- inverse Heusler Mn2CoGa [F-43m], Al substituting for Co, 1 in 8: DFT (PBEsol) (remark: doubtful) lattice parameter a 5.687 Å, mean dopant-site bond length (CN = 8) 2.523 Å, volume change per atom 1.270 %
- In3GaN4 [P3m1], Si substituting for N (site 2 of 4), 1 in 16: r2SCAN meta-GGA lattice parameter a 3.483 Å, length of lattice vector c 11.54 Å, mean dopant-site bond length (CN = 4) 2.433 Å, volume change per atom 3.852 %
- gamma-gallium selenide, point defect Re_{Ga} (site 1 of 2), 1 in 14: r²SCAN+D3(BJ) lattice parameter a 3.760 Å, length of lattice vector c 23.95 Å, mean dopant-site bond length (CN = 4) 2.400 Å, volume change per atom -0.382 %
- 4Hc-tantalum diselenide: r²SCAN+D3(BJ) lattice parameter a 3.447 Å, length of lattice vector c 25.65 Å; vs experimental value: a = 3.436, c = 25.532 Å (4H(c))
- PtS (platinum(II) sulfide) [P4₂/m], point defect Cu_{Pt} (site 2 of 3), 1 in 16: r2SCAN meta-GGA lattice parameter a 6.453 Å, length of lattice vector c 6.611 Å, mean dopant-site bond length (CN = 4) 2.354 Å, volume change per atom 0.013 %
- hexagonal WSi2 [P6222], Au substituting for Si, 1 in 18: r2SCAN meta-GGA lattice parameter a 4.652 Å, length of lattice vector c 6.546 Å, mean dopant-site bond length (CN = 10) 2.671 Å, volume change per atom 2.144 %
- CoCu₃ [P6̄m2]: DFT (PBEsol) lattice parameter a 2.484 Å, length of lattice vector c 8.304 Å, theoretical density 9.343 g/cm³, ⟨dNN⟩ 2.484 Å, shortest interatomic distance 2.484 Å
- I₂RbTl [R3m], point defect Pb_{Tl}, 1 in 7: HSE06 hybrid DFT lattice parameter a 5.107 Å, length of lattice vector c 25.71 Å, mean dopant-site bond length (CN = 6) 3.535 Å, volume change per atom 0.169 %